DFT results

crystal & case & theory & remark & result \\
\hline
AlH(CH$_{3}$)Cl/RuAl(100) (Al-terminated) & - & r²SCAN+rVV10//rev-vdW-DF2 & the same calculation in rev-vdW-DF2 missed its lab check & adsorbate binding energy (negative = attractive) -2.49 eV; ΔE$_{form}$ (ref. Al(s), CH$_{4}$(g), HCl(g), H$_{2}$(g)) -2.44 eV \\
Ga$_{2}$O$_{3}$ in the amorphous phase & Ga atom (with a share of the trapped electrons; neighbours O at 1.90, 1.91 and 1.96 Å; nearest metal Ga at 2.49 Å; 1.59 Å from the defect) at an O vacancy holding one H (charge -1; as H on metal; the missing O was bonded to 3 Ga; nearest metals Ga at 1.6 Å, Ga at 1.6 Å, Ga at 2.1 Å, Ga at 3.3 Å and Ga at 3.4 Å) & r2SCAN & not checked against measurements; a learned potential made the glass; metals trap two of the electrons, and in HSE06 such forms are almost never as stable as charge +1; without the cell's charged background, about 0.2 eV higher per unit of positive charge; with the core hole its sign may differ & initial-state Ga 1s core-level binding energy shift relative to the Ga average in the defect-free film 0.14 eV; Ga 1s binding energy shift in the initial-state approximation, relative to the same atom without the defect -0.12 eV \\
clean Si(001)-2x1, Ge top layer & neutral P atom on Si's site, 2.36 nm² simulation cell & RPBE//r²SCAN+rVV10 & r2SCAN+rVV10 missed its lab check; may include the trapping of the dopant's carrier & segregation energy from the ninth to the second atomic layer, negative if favourable -0.55 eV; layer-9-to-layer-3 segregation energy, inter-row position, negative values favour segregation -0.10 eV; E$_{seg}$, 9th → 3rd layer, under a dimer row (negative if favorable) -0.39 eV; segregation energy from the ninth to the fourth atomic layer (between the dimer rows), negative if favourable -0.12 eV; energy of the atom in the fourth layer under a dimer row relative to the ninth layer -0.38 eV; layer-9-to-layer-6 segregation energy, negative values favour segregation -0.12 eV \\
aqueous reaction with reactants HF and SiF(CH$_{2}$SiH$_{3}$)$_{3}$ and products SiH$_{3}$(CH$_{3}$) and SiF$_{2}$(CH$_{2}$SiH$_{3}$)$_{2}$ & un-ionized molecules at 1 M in pure water, without explicit solvation & DLPNO-CCSD(T)/CBS//B3LYP-D4 plus ωB97M-V/SMD solvation & checked against only a few measurements; the continuum hydrates HF too weakly & Δ$_{r}$G(25 °C) -130.5 kJ mol⁻¹ \\
gas-phase dissociation GaMe2(SH)⁺ → GaMe2 + SH⁺ & - & ωB97M-V//ωB97X-D3(BJ) & not checked against measurements & E$_{diss}$ at 0 K 5.25 eV \\
surface reaction SiClI(a) → SiI(a) + Cl(a) on the Si termination of hexagonal MoSi$_{2}$(10$\bar{1}$1) & - & rev-vdW-DF2 & - & d$_{TS}$(Cl-Si), breaking bond 2.37 angstrom; TS imaginary mode frequency with a frozen slab (absolute value) 31 cm⁻¹; net atomic Bader charges summed over the adsorbate in the transition state -0.44 e; E$_{ZPE}$(TS) − E$_{ZPE}$(IS) -0.01 eV \\
gaseous YCl3(OMe2) & name: trichloro(dimethyl ether)yttrium & binary-encounter-Bethe (BEB) theory on Hartree-Fock orbitals with an ωB97M-V threshold & not checked against measurements; Hartree-Fock's electronic state may differ from DFT's & total cross section for ionization by electron impact at 100 eV 19.1 Å²; total cross section for ionization by electron impact at 200 eV 15.2 Å²; total cross section for ionization by electron impact at 500 eV 8.87 Å²; total cross section for ionization by electron impact at 1000 eV 5.37 Å² \\
step *Ru(acac)3 → *Ru(CH$_{3}$C(O)CHC(CH$_{2}$)O)(acac)2 + *H on the (0001) facet of ruthenium & acac: acetylacetonate & harmonic transition-state theory on r²SCAN+rVV10//rev-vdW-DF2 & the same calculation in rev-vdW-DF2 missed its lab check on barriers & common logarithm of the reaction probability per molecule striking the surface from the gas at 300 °C 0.0 \\
gas-phase dissociation SiH2(vinyl) → SiH2 + C2H3 & - & B2GP-PLYP-D3(BJ)//ωB97X-D3(BJ) & not checked against measurements & bond dissociation energy D_0 3.25 eV \\
Sc-doped wurtzite GaN with Sc on 25% of cation sites & (0001) film, -2% epitaxial strain, one Ga$_{36}$Sc$_{12}$N$_{48}$ SQS supercell & PBEsol & not checked against measurements & lattice parameter a 3.203 angstrom; unit-cell parameter c 5.289 angstrom \\
second intermediate species in hydrolytic Si–N bond scission aided by HF in Si(NH$_{2}$)$_{3}$-NHSiH$_{3}$ (a molecular model of silicon nitride) in aqueous medium & 3 further explicit waters, etchant at 1 mol/L, associative path; at this point: adduct & B3LYP-D4/C-PCM & - & internuclear distance of the scissile Si–N bond to the leaving group 1.748 angstrom; silicon–oxygen distance in the new bond 1.769 angstrom; angle subtended at the central atom by the added group and the leaving group 93 deg \\
HCl adsorbed on GaAs(100)-(2×2), ending in As-S pairs & non-dissociative adsorption, θ = 0.78 nm⁻² & RPBE-D3//r²SCAN+rVV10 & not checked against measurements & electronic adsorption energy ΔE$_{ads}$, exothermic negative -0.34 eV \\